Calculated properties

[r²SCAN+U] K2Mn3(SO4)3(OH)2·2H2O (Cmc2_1, No. 36): theoretical Eg (direct) = 4.00 eV
[r²SCAN] Ag2HgCdF8 (F222): density-of-states mass of conduction electrons = 6.8 m_0, effective density of states for electrons at T = 300 K = 4.5e+20 cm⁻³, E(next same-spin CB) − E(lowest CB) = 0.03 eV, energy distance to the bottom of the conduction band of opposite spin = 1.21 eV, effective hole mass = 5.0 m_0, valence band DOS mass = 4.9 m_0